Simulation summary

Crystal; System; Method; Remark; VBM at Γ relative to the vacuum level above [eV]; Share of the VBM partial charge density in layer 1 from the bottom [%]; Share of the VBM partial charge density in layer 2 from the bottom [%]; E_C(M) − E_vac,top [eV]; Proportion of the conduction-band-edge state localised in layer 1 from the bottom [%]; Proportion of the conduction-band-edge state localised in layer 2 from the bottom [%]
bilayer of GaSe-type GaInSe2 (Se-Ga-In-Se from the bottom) on ZrSe2 in AbC BaaB stacking; anion positions in capital letters, lowest plane first, strained to remove the lattice mismatch; rev-vdW-DF2 with spin-orbit coupling; not checked against measurements; -5.943; 0.00; 100; -5.590; 99; 1